rev-vdW-DF2 predicts that Cl in place of one Si atom in the top plane of the Si-terminated hexagonal MoSi2(10-11) surface (Cl shifts off the site during geometry optimization) (remark: this method missed its lab check on pure metals; metastable, as the impurity lies lower away from the site) has a substitutional formation energy E_f (μ_Cl from gaseous HCl minus 1/2 H2, μ_Si from bulk solid Si) of -0.26 eV and a segregation energy E_seg with respect to the same type of site at a depth of 4.5 Å (negative if this site is favoured) of -4.28 eV. r²SCAN+rVV10 on rescaled rev-vdW-DF2 geometries predicts that Si in place of one Rh atom 4.3 Å below the Rh(111) surface (remark: the same calculation in rev-vdW-DF2 missed its lab check on pure metals; the slab may have a lower magnetic state) has a substitution energy E_sub (Si on the Rh site, elemental solid reference states) of -1.24 eV. BEEF-vdW on rescaled rev-vdW-DF2 geometries gives P in place of one Mo atom 3.0 Å below the Mo(100) surface (remark: the same calculation in rev-vdW-DF2 missed its lab check on pure metals) a ΔE for host + PH3(g) → host with P in place of one Mo + 3/2 H2(g) + Mo(s) of -0.20 eV and a segregation energy E_seg with respect to the same type of site at a depth of 4.6 Å (negative if this site is favoured) of -0.51 eV. rev-vdW-DF2 gives Sb-doped stepped Ru(10-15) (one dopant atom on the Ru site 2.3 Å below the surface) (remark: this method missed its lab check on pure metals) a ΔE for host + SbH3(g) → host with Sb in place of one Ru + 3/2 H2(g) + Ru(s) of -0.72 eV and a segregation energy E_seg with respect to the same type of site at a depth of 3.9 Å (negative if this site is favoured) of -0.16 eV. RPBE on rescaled rev-vdW-DF2 geometries predicts that O in place of one Ti atom 4.5 Å below the Si-terminated C49-TiSi2(021) surface (axes a < c < b, O relaxes off the site) (remark: the same calculation in rev-vdW-DF2 missed its lab check on pure metals; the real surface would probably be partly covered by its own adatoms) has an O-for-Ti substitutional energy with μ(O) = E(H2O, gas) − E(H2, gas) and μ(Ti) = E(solid Ti) per atom of 3.71 eV. BEEF-vdW on rescaled rev-vdW-DF2 geometries gives W in place of one Si atom 4.9 Å below the Ni/Si-terminated NiSi(111) surface (axes b < a < c) (remark: the same calculation in rev-vdW-DF2 missed its lab check on pure metals) a substitution energy E_sub (W on the Si site, elemental solid reference states) of 2.84 eV.